Computed values

With r2SCAN+rVV10, we obtain for C2/m Ni3Sn4(20-1) on P6/mmm NbB2(10-11) a work per unit area to separate the interface into two free surfaces of 2.38 J/m^2, a shortest film–substrate distance of 2.00 Å and a CPD of -0.0177 eV.

Calculations on a film of MnBi(10$\bar{1}$0) on Ca$_{2}$Si(011) with r2SCAN+rVV10 (remark: this method failed a lab check: work of separation) yield a work per unit area to separate the interface into two free surfaces of 1.19 J/m^2.

Calculations on a film of AlF$_{3}$(10$\bar{1}$1) on LiNbO$_{2}$(0001) with r2SCAN+rVV10 yield a work per unit area to separate the interface into two free surfaces of 0.607 J/m^2, a shortest film–substrate distance of 1.83 Å and a dipole potential step across the interface of 3.82 eV.

With r2SCAN+rVV10, we obtain for Cmcm FeAl6(001) on C2221 Y3TaO7(110) (remark: this method failed a lab check: work of separation) a work per unit area to separate the interface into two free surfaces of 1.73 J/m^2.

Calculations on Fm-3m Ag(111) on Pmmn Ag3Sn(100) with r2SCAN+rVV10 yield a work per unit area to separate the interface into two free surfaces of 2.10 J/m^2, a shortest film–substrate distance of 2.89 Å and a CPD of -0.270 eV.

With r2SCAN+rVV10, we obtain for a film of Sr$_{2}$ZnN$_{2}$(110) on Ge(111), lattice match 3 a work per unit area to separate the interface into two free surfaces of 1.49 J/m^2, a shortest film–substrate distance of 1.95 Å and a dipole potential step across the interface of -2.21 eV.

With r2SCAN+rVV10, we obtain for a film of Ca$_{3}$Ti$_{2}$O$_{7}$(100) on AlAs(110) a work per unit area to separate the interface into two free surfaces of 1.15 J/m^2, a shortest film–substrate distance of 1.81 Å and a dipole potential step across the interface of -3.79 eV.

Calculations on a film of ZrAl$_{3}$(001) on cubic ZnS(110) with r2SCAN+rVV10 (remark: this method failed a lab check: work of separation) yield a work per unit area to separate the interface into two free surfaces of 1.28 J/m^2.

Calculations on a film of Fe(110) on CsCuO(110) with r2SCAN+rVV10 (remark: this method failed a lab check: work of separation) yield a work per unit area to separate the interface into two free surfaces of 0.477 J/m^2.

With r2SCAN+rVV10, we obtain for a film of ScGe(001) on AsS$_{2}$(100) (remark: this method failed a lab check: work of separation) a work per unit area to separate the interface into two free surfaces of 1.78 J/m^2.

With r2SCAN+rVV10, we obtain for a film of SrAu$_{2}$O$_{4}$(112) on TiO$_{2}$(110) (P4$_{2}$/mnm) a work per unit area to separate the interface into two free surfaces of 1.59 J/m^2, a shortest film–substrate distance of 1.67 Å and a dipole potential step across the interface of 0.831 eV.

With r2SCAN+rVV10, we obtain for a film of HfRu(100) on BaS$_{3}$(001) (remark: this method failed a lab check: work of separation) a work per unit area to separate the interface into two free surfaces of 3.80 J/m^2.

With r2SCAN+rVV10, we obtain for P63mc InN(10-10) on R-3m Sr2NI(11-20), fit 2 a work per unit area to separate the interface into two free surfaces of 1.57 J/m^2, a shortest film–substrate distance of 2.19 Å and a dipole potential step across the interface of 1.81 eV.

With r2SCAN+rVV10, we obtain for a film of rhombohedral Ga$_{2}$O$_{3}$(01$\bar{1}$2) on Si(110), lattice match 2 a work per unit area to separate the interface into two free surfaces of 2.26 J/m^2, a shortest film–substrate distance of 1.65 Å and a dipole potential step across the interface of -1.09 eV.

Calculations on P21/c MoO2(010) on I41/amd YSi2(001), fit 2 with r2SCAN+rVV10 yield a work per unit area to separate the interface into two free surfaces of 2.19 J/m^2, a shortest film–substrate distance of 1.68 Å and a CPD of 0.219 eV.

With r2SCAN+rVV10, we obtain for a film of SrMg$_{2}$N$_{2}$(0001) on DyCl$_{3}$(001), lattice match 2 a work per unit area to separate the interface into two free surfaces of 0.241 J/m^2, a shortest film–substrate distance of 2.75 Å and a dipole potential step across the interface of -0.718 eV.